Computed values

r2SCAN run on RbNbV2O8 [Pnma] finished: formation enthalpy = -2.66 eV per atom
r2SCAN run on La2MgPd4Al3 [P-4m2] finished: λ_dip (reflectance) = 400 nm, reflectivity at the dip = 32 %
r2SCAN run on V2MnPd8 [C2/m] finished: magnetization M = 0.06 μB per atom
r2SCAN run on Hf3Cu2Zn4 [C2/m] finished: Hf 5d projected DOS at the Fermi level (states/eV per Hf atom) = 1.54, Cu 3d projected DOS at the Fermi level (states/eV per Cu atom) = 0.21, Zn 3d projected DOS at the Fermi level (states/eV per Zn atom) = 0.025